DFT results

[harmonic transition-state theory on r2SCAN+rVV10//rev-vdW-DF2] the reaction CH3OH* → CH2OH* + H* on Mo(110) precovered with 1.8 CH2CHCHCH2 per nm², 1.12 nm² cell (remark: the same calculation in rev-vdW-DF2 missed its lab check on clean surfaces' barriers; the layer has a lower arrangement that the search missed; any barrier to entering the layer is left out): common logarithm of the reaction probability per surface collision from the gas phase at 300 °C, layer blocking not included = -2.7
[harmonic transition-state theory on RPBE//rev-vdW-DF2] the reaction CH3OH* → CH2OH* + H* on Rh(211) precovered with 9.4 CO per nm², 1.07 nm² cell (remark: the barrier may be far too high, as the path may not begin at the reactant's lowest pose; any barrier to entering the layer is left out): common logarithm of the reaction probability per surface collision from the gas phase at 300 °C, layer blocking not included = -17.3
[harmonic transition-state theory on RPBE//rev-vdW-DF2] the reaction N2O* → NO* + N* on Ru(0001) precovered with 4.9 C2H5 per nm², 1.02 nm² cell (remark: the layer has a lower arrangement that the search missed; the layer rearranges into a higher form than its reference, and a lower one may exist; the search may have missed a lower arrangement of the layer; any barrier to entering the layer is left out): common logarithm of the reaction probability per surface collision from the gas phase at 300 °C, layer blocking not included = -6.2
[harmonic transition-state theory on rev-vdW-DF2] CH3CH2OH* → CH2CH2OH* + H* on Ir(111) at a MeCp precoverage of 1.9 nm⁻², cell cross-section 1.61 nm^2 (remark: this method missed its lab check on clean surfaces' barriers; any barrier to entering the layer is left out): common logarithm of the reaction probability per surface collision from the gas phase at 300 °C, layer blocking not included = -5.8
[harmonic transition-state theory on r2SCAN+rVV10//rev-vdW-DF2] the reaction Cu(P(CH3)3)(Cp)* → Cu(P(CH3)3)* + (Cp)* on Al-terminated θ-CuAl2(001) precovered with 2.7 CH3CH(CH2)CH3 per nm², 1.83 nm² cell (remark: the same calculation in rev-vdW-DF2 missed its lab check on clean surfaces' barriers; the saddle has no imaginary mode on a rigid slab; the surface itself rearranges; the layer rearranges into a higher form than its reference, and a lower one may exist; the search may have missed a lower arrangement of the layer; may be too fast, as any rise to the separated fragments isn't counted): common logarithm of the reaction probability per surface collision from the gas phase at 300 °C, layer blocking not included = 0.0